DFT (LDA) predicts that antipolar orthorhombic (Pbca) ZrO2 with Zn on 3.12% of the cation sites and Mo on 3.12% of the cation sites (stress-free, one quasi-random Zr30ZnMoO64 cell) (remark: not checked against measurements) has an energy relative to the polar o-phase (Pca2_1) of -13.3 meV per formula unit.